Computed values

Crystal & Case & Theory & Remark & Isotropic ⁶⁹Ga hyperfine coupling [MHz] & Principal ⁶⁹Ga hyperfine value (smallest in size) [MHz] & Principal ⁶⁹Ga hyperfine value (middle in size) [MHz] & Principal ⁶⁹Ga hyperfine value (largest in size) [MHz] \\
\hline
amorphous indium-gallium oxide (1:5 In:Ga) & Ga atom (neighbours O at 1.81, 1.85 and 1.88 Å; nearest metal Ga at 2.99 Å; 1.68 Å from the defect) with the most spin in its sphere at an O vacancy (charge +1; the missing O was bonded to 1 In and 2 Ga; nearest metals Ga at 1.6 Å, Ga at 1.7 Å, In at 2.6 Å, Ga at 3.3 Å and In at 3.7 Å) & r2SCAN & not checked against measurements; a learned potential made the glass; this method's Ga and In couplings were 30 to 70% too small in two measured radicals; the isotropic part lacks core polarization; this form is never the stable one in HSE06 & 1850 & 1780 & 1781 & 1989 \\